Computed values

formula & space group & case & experimental value & theory & formation energy per atom [eV atom⁻¹] \\
\hline
germanium monoarsenide & R$\bar{3}$m, #166 & - & - & DFT (r2SCAN) & 0.1 \\
ThP$_{2}$S$_{6}$ & P4$_{2}$/m, #84 & - & - & hybrid DFT (HSE06) & -1.0 \\
CrSb$_{2}$O$_{6}$ & C2/c, #15 & - & - & r2SCAN+U & -1.8 \\
Hg$_{4}$Zr$_{11}$N$_{10}$ & P$\bar{3}$m1, #164 & - & - & DFT (r2SCAN) & -1.6 \\
NaLaCdTeO$_{6}$ & Pc, #7 & - & - & HSEsol & -2.0 \\
CaTi$_{3}$O$_{7}$ & P2$_{1}$/m, #11 & - & - & DFT (r2SCAN) & -3.4 \\
LaYI$_{2}$Cl$_{4}$ & R32, #155 & - & - & hybrid DFT (HSE06) & -2.2 \\
beryllium polonide & P6$_{3}$mc, #186 & - & - & r2SCAN+rVV10 & -0.1 \\
Rb$_{4}$W$_{4}$O$_{13}$ & P4/mmm, #123 & - & - & DFT (r2SCAN) & -2.3 \\
PbBi$_{3}$Ge$_{5}$O$_{14}$(AsO$_{4}$) & P1, #1 & - & - & r2SCANh & -1.6 \\
Cu$_{2}$Mo$_{4}$O$_{13}$ & P2/c, #13 & - & - & DFT (r2SCAN) & -1.8 \\
Y$_{3}$O$_{3}$SeCl & R$\bar{3}$m, #166 & - & - & vdW-DF-cx & -3.3 \\
Ra$_{2}$PO$_{2}$N$_{2}$H & P2$_{1}$2$_{1}$2$_{1}$, #19 & - & - & r2SCAN+D4 & -1.8 \\
LaBr2 & P-3m1 & - & - & r2SCAN+rVV10 & -2.0 \\
Rh$_{5}$Cd$_{2}$SiB$_{2}$ & Pmm2, #25 & spin-restricted & - & DFT (r2SCAN) & -0.4 \\
M-LiTa$_{3}$O$_{8}$ & - & - & - & DFT (r2SCAN) & -3.0 \\
lithium bichromate & P2$_{1}$/c, #14 & - & - & r2SCAN+rVV10 & -2.0 \\
LiYH$_{4}$ & P2$_{1}$/m, #11 & - & - & DFT (r2SCAN) & -0.6 \\
Lu15TaW7TcO48 & P1 & - & - & DFT (r2SCAN) & -3.2 \\
Ca$_{6}$Zr$_{7}$Tc(BO$_{3}$)$_{14}$ & P1, #1 & - & - & DFT (r2SCAN) & -3.0 \\
ordered In$_{0.75}$Al$_{0.25}$As & P$\bar{4}$3m, #215 & - & - & r2SCAN+rVV10 & -0.4 \\
KLiY2Ge2S6 & R-3 & - & - & r2SCAN+rVV10 & -1.4 \\
Sc2S3 & C2/m & - & Sc2S3 (Fddd): formation enthalpy -1171.5 kJ/mol (298 K) & r2SCAN+D4 & -2.2 \\
KGa$_{3}$Cl$_{8}$ & P2/c, #13 & - & - & r2SCAN+rVV10 & -1.5 \\
Y$_{2}$ZrO$_{5}$ & Pnma, #62 & - & - & DFT (r2SCAN) & -3.8 \\
Mg$_{6}$ZrO$_{8}$ & Fm$\bar{3}$m, #225 & - & - & DFT (r2SCAN) & -3.0 \\
ordered Hf$_{0.75}$Ti$_{0.25}$O$_{2}$ & I$\bar{4}$2m, #121 & - & - & DFT (r2SCAN) & -3.6 \\
KTa4C3N2 & R-3m & - & - & DFT (r2SCAN) & -0.8 \\
NaScS2 & R-3m & - & - & hybrid DFT (HSE06) & -1.9 \\
RbCu$_{15}$ZnBe$_{7}$Ge$_{8}$Te$_{32}$ & P1, #1 & - & - & HSEsol & -0.2 \\
Ag$_{3}$PbRu$_{4}$O$_{12}$ & R3m, #160 & - & - & DFT (r2SCAN) & -0.9 \\
Ti$_{8}$OsSi$_{15}$O$_{48}$ & P1, #1 & - & - & r2SCANh & -3.0 \\